Calculated properties

orthorhombic Cs2P2S6 (Immm)
functional: r2SCAN+rVV10
shear modulus: 6.8 GPa
modulus of elasticity in tension: 17.2 GPa
Poisson's ratio (μ): 0.26
ρ_calc: 2.94 g/cm³
bulk modulus (K): 11.7 GPa
universal elastic anisotropy index: 1.2

TaCr2 (Fd-3m)
functional: DFT (r2SCAN)
ε1 at 633 nm: 13
imaginary part of the dielectric constant at a wavelength of 633 nm: 49

orthorhombic Pd2PtSe4 (Imma)
functional: DFT (r2SCAN)
shortest Pd–Se bond length: 2.47 angstrom
shortest Pt–Se bond length: 2.52 angstrom

hexagonal Ca2CuAl3 (P63/mmc)
functional: DFT (r2SCAN)
imaginary dielectric function ε2 (interband only) at 3 eV: 11
imaginary dielectric function ε2 (interband only) at 5 eV: 6.1

triclinic AgTiF6 (P-1)
functional: DFT (r2SCAN)
elastic stiffness C45: -0.2 GPa
elastic stiffness C46: -8.5 GPa
elastic stiffness C56: 13.6 GPa

rhombohedral Ba4Pt2I (R-3m)
functional: r2SCAN+rVV10
L*: 48
CIELAB a*: 16
b*: 4
C*ab: 17

A-site-ordered BaYMn2O6 (C2/m)
functional: r2SCAN+U
average Bader volume per Ba atom: 20.1 Å³
average Bader volume per Y atom: 12.4 Å³
average Bader volume per Mn atom: 7.1 Å³
average Bader volume per O atom: 11.6 Å³

monoclinic Sr2Al2SiO7 (P21)
functional: DFT (r2SCAN)
average Bader volume per Sr atom: 16.9 Å³
average Bader volume per Al atom: 3.5 Å³
average Bader volume per Si atom: 2.8 Å³
average Bader volume per O atom: 16.9 Å³

monoclinic Sr2Cu2NpS5 (C2/m)
functional: DFT (r2SCAN)
density-of-states mass of conduction electrons: 7.4 mₑ
Nc at room temperature: 5.1e+20 per cm³
energy separation to the next conduction band of the same spin: 0.03 eV
hole effective mass: 1.2 mₑ
hole density-of-states effective mass: 1.6 mₑ
effective density of states at the valence band edge at room temperature: 5.2e+19 per cm³

monoclinic CaLaFeTiO6 (Pc)
functional: r2SCAN+U
shear modulus: 93.4 GPa
modulus of elasticity in tension: 239 GPa
Poisson's ratio (μ): 0.28
ρ_calc: 5.35 g/cm³
bulk modulus (K): 183 GPa
universal elastic anisotropy index: 0.05

tetragonal Ba4Pd2Pt (I-42d)
functional: DFT (r2SCAN)
imaginary dielectric function ε2 (interband only) at 0.5 eV: 32
imaginary dielectric function ε2 (interband only) at 0.75 eV: 17
imaginary dielectric function ε2 (interband only) at 1 eV: 17
imaginary dielectric function ε2 (interband only) at 1.25 eV: 16
imaginary dielectric function ε2 (interband only) at 1.5 eV: 12
imaginary dielectric function ε2 (interband only) at 2 eV: 9.1

SrCdTc2O8 (I-4)
functional: DFT (r2SCAN)
V/N: 14 Å3/atom

trigonal Ba2IF3 (P-3m1)
functional: DFT (r2SCAN)
CBM effective mass: 0.52 mₑ

orthorhombic Ni5Zn2B2 (Cmce)
functional: DFT (r2SCAN)
ε1 at 633 nm: -3.6
imaginary part of the dielectric constant at a wavelength of 633 nm: 19

orthorhombic CuMgPtO4 (Imma)
functional: r2SCAN+U
hull distance: 58 meV/atom
ρ_calc: 7.43 g/cm³
formation energy E_f calculated with spin–orbit coupling (SOC): -1.400 eV atom⁻¹

Sr2Co3 (P-3m1)
functional: r2SCAN+rVV10
remark: metallic, and in good metals electrons carry most of the heat
bulk/shear modulus ratio: 2.63
longitudinal sound velocity: 3.67 km s⁻¹
sound velocity vT (shear mode): 1.84 km s⁻¹
mean sound velocity vm: 2.07 km s⁻¹
Debye temperature (ΘD): 209 K
κ_min: 0.47 W/m·K

triclinic C16H12N3O4Re (P-1)
functional: r2SCAN+rVV10
hole mass along an axis tilted 14° from [110]: 6.6 mₑ
hole mass along an axis tilted 21° from [1−11]: 33 mₑ

monoclinic Ir5In2B4 (Cm)
functional: DFT (r2SCAN)
N_5d(EF) of Ir in states/(eV·Ir atom): 0.36
N_5s(EF) of In in states/(eV·In atom): 0.061
N_5p(EF) of In in states/(eV·In atom): 0.18
N_2p(EF) of B in states/(eV·B atom): 0.095

tetragonal La2EuS4 (I-42d)
functional: DFT (r2SCAN)
density-of-states mass of conduction electrons: 0.37 mₑ
Nc at room temperature: 5.6e+18 per cm³
energy separation to the next conduction band of the same spin: 0.10 eV
energy separation to the opposite-spin conduction band minimum: 0.11 eV
hole density-of-states effective mass: 20 mₑ
effective density of states at the valence band edge at room temperature: 2.2e+21 per cm³

monoclinic BaSrCe2O6 (P21/m)
functional: DFT (r2SCAN)
shortest Ce–O bond length: 2.24 angstrom
shortest Sr–O bond length: 2.53 angstrom
shortest Ba–O bond length: 2.66 angstrom

tetragonal Fr2KTaPo4 (I-42m)
functional: r2SCAN+rVV10
Vzz at the Ta nucleus: -0.18 ×10²¹ V/m²
ηQ(Ta): 0.00
magnitude of the Ta quadrupole coupling constant: 13.8 MHz
highest nuclear quadrupole resonance frequency of tantalum: 2.96 MHz
Vzz at the Po nucleus: 8.77 ×10²¹ V/m²
ηQ(Po): 0.30

monoclinic Ca4GaNbO8 (P21/c)
functional: DFT (r2SCAN)
calculated band gap: 3.9 eV

monoclinic TiPt3Al (C2/c)
functional: DFT (r2SCAN)
σ_abs/V for a small spherical nanoparticle in water at λ = 400–700 nm: 12 μm²/μm³
σ_abs/V for a small spherical nanoparticle in water at λ = 700–1350 nm: 4.5 μm²/μm³

rhombohedral Ba2SI2 (R-3m)
functional: r2SCAN+rVV10
ΔEf: -2.1 eV atom⁻¹